We ran r2SCAN+rVV10 on the reaction Te-O + HF → Te-F + H-O of one molecule with one Te-O bond in glassy TeO₂ (one typical site, d(Te–O) = 1.99 Å, ∠Te–O–Te = 126°, attacked Te coordination 4 O, leaving O coordination 2 Te, molecule not yet present) (remark: a learned potential made the glass) and found that its Bader charge of the attacked Te is 2.36 e and its Bader charge of the leaving O is -1.16 e.